{"formula": "Ta4NbC5", "sg": "I4/mmm", "xc": "PET-OMAD-S (machine-learned potential)", "softest optical mode frequency at q = 0 (negative if unstable) [cm^-1]": 76.81}
{"formula": "SnSiC2", "sg": "P-4m2", "xc": "GGA-PBEsol", "softest optical mode frequency at q = 0 (negative if unstable) [cm^-1]": 230.2, "average ε_∞": 8.505, "polarization-averaged long-wavelength refractive index": 2.916, "optical anisotropy Δn (n_e − n_o)": 0.041}
{"formula": "CuLiClBr", "sg": "No. 156", "xc": "GGA-PBEsol", "softest optical mode frequency at q = 0 (negative if unstable) [cm^-1]": 35.22}
{"formula": "ScAlN2", "sg": "R3m", "xc": "PET-OMat-S (machine-learned potential)", "softest optical mode frequency at q = 0 (negative if unstable) [cm^-1]": 170.4}
{"formula": "InGaP2", "sg": "P3m1", "case": "-1.6% biaxial strain in the (0001) plane", "xc": "GGA-PBEsol", "remark": "doubtful: the pseudopotential, basis or grid may have caused an error", "softest optical mode frequency at q = 0 (negative if unstable) [cm^-1]": 55.83}
{"formula": "CaBGeC", "sg": "No. 129", "xc": "MACE-MPA-0 (machine-learned potential)", "softest optical mode frequency at q = 0 (negative if unstable) [cm^-1]": -63.75}
{"formula": "zirconium platinum germanide (ZrPtGe)", "sg": "No. 216", "xc": "GGA-PBEsol", "softest optical mode frequency at q = 0 (negative if unstable) [cm^-1]": 178.5}
{"formula": "Zn2AsBr", "sg": "R3m", "case": "+1.5% shear strain between [0001] and [1-100]", "xc": "optB88-vdW", "softest optical mode frequency at q = 0 (negative if unstable) [cm^-1]": 49.45}